Simulation summary

ordered Sn₀.₅Si₀.₅O₂(010) surface in Cmmm, 9.7 Å slab
functional: LAK
CBM depth below vacuum: 5.32 eV